1. Al<sub>2</sub>TeSe<sub>4</sub> (I4/m): PET-OMat-S (machine-learned potential) (remark: without LO-TO splitting) highest optical phonon frequency at Γ 401 cm-1
2. Li<sub>3</sub>Tl<sub>2</sub>Br<sub>5</sub> (C2/m): GAM (remark: doubtful: it includes the strain energy of another functional's geometry) E<sub>f</sub> -1.29 eV per atom
3. WSnF<sub>5</sub> (C2/c): DFT-LDA (remark: without LO-TO splitting) highest optical phonon frequency at Γ 576 cm-1
4. Ti<sub>2</sub>Ta<sub>2</sub>Zn (Fmmm), (100) surface plane, film thickness 6.9 Å: r²SCAN DOS within ~0.2 eV of E<sub>F</sub> 1.300 states/eV per atom